1. InGaZnO<sub>4</sub> quenched into the amorphous state at 270 K ps⁻¹, Ga atom (bonded to 4 O; 3.60 Å from the defect) at an O vacancy holding one H (charge -1; as H on metal; the missing O was bonded to 2 In and 2 Ga; nearest metals Ga at 1.8 Å, Ga at 2.3 Å, In at 2.5 Å, Zn at 3.4 Å and In at 3.5 Å): LAK on r²SCAN geometries (remark: such values missed their lab check; a learned potential made the glass; the structure isn't a minimum in HSE06; it may ionize in a larger cell; metals trap two of the electrons, and in HSE06 such forms are almost never as stable as charge +1; includes a lasting rearrangement of the glass) ⁷¹Ga quadrupole coupling constant (C_Q) 12.8 MHz